## CuAu₃(110) [Pm3̄m] on ZnSe(110) [F4̄3m]
r2SCAN+rVV10 results
remark: this method failed a lab check: work of separation
work of separation W_sep: 1.18 J/m^2

## Xe(111) [Fm3̄m]/YTaO₄(010) [P2/c] junction
r2SCAN+rVV10 with HSE06 band edges results
valence band discontinuity ΔEv (positive if higher in the film): 0.473 eV
conduction band discontinuity ΔEc (positive if higher in the film): 1.81 eV

## RbTbSe₂(112̄0) [R3̄m] on BaSnO₃(100) [Pm3̄m]
r2SCAN+rVV10 results
work of separation W_sep: 1.16 J/m^2
minimum interfacial distance: 2.24 Å
interfacial dipole: 0.00412 eV

## F-43m BP(111)A on P63mc ZnO(0001)B, fit 2
r2SCAN+rVV10 results
work of separation W_sep: 3.65 J/m^2
minimum interfacial distance: 1.51 Å
interfacial dipole: 1.04 eV

## PdHg(101) [P4/mmm] on BaAg₂(011) [Imma]
r2SCAN+rVV10 results
work of separation W_sep: 1.55 J/m^2
minimum interfacial distance: 2.76 Å
work function difference (film minus the substrate): 2.47 eV

## C2/c Y2GeO5(20-1) on I-42m Cu2ZnGeS4(110)
r2SCAN+rVV10 results
work of separation W_sep: 0.767 J/m^2
minimum interfacial distance: 1.86 Å
interfacial dipole: -0.953 eV

## Pd(110) [Fm3̄m] on BiVO₄(010) [Pbcn]
r2SCAN+rVV10 results
remark: this method failed a lab check: work of separation
work of separation W_sep: 1.20 J/m^2

## interface of GaAs with GaP on a (001) In₀.₀₆₂₅Al₀.₉₃₇₅P substrate
HSE06 + spin-orbit coupling results
conduction band discontinuity ΔEc (positive if higher in the second layer): 0.00787 eV
valence band discontinuity ΔEv (positive if higher in the first layer): 0.620 eV
calculated bandgap of the first layer: 1.44 eV
calculated bandgap of the second layer: 2.07 eV